DFT results

monoclinic HfO2, interstitial Cu, spin-polarized, total moment 0 μB at charge state +3 and 1 μB at charge state +2
functional: r2SCAN
remark: such values missed their lab check
reorganisation energy λ for q = +3, starting at the q = +2 equilibrium geometry: 0.78 eV
Huang–Rhys factor S for relaxation in charge state +3 from the geometry of charge state +2: 16
ħΩ (charge +3, +3/+2 configuration coordinate): 38 meV
reorganisation energy λ for q = +2, starting at the q = +3 equilibrium geometry: 0.95 eV
Huang–Rhys factor S for relaxation in charge state +2 from the geometry of charge state +3: 20
ħΩ (charge +2, +3/+2 configuration coordinate): 39 meV